{"compound": "tetragonal Ga2SeSi", "space_group": "#122", "system": "+1.5% shear strain between [100] and [001]", "method": "SCAN0", "computed energy band gap [eV]": 2.5}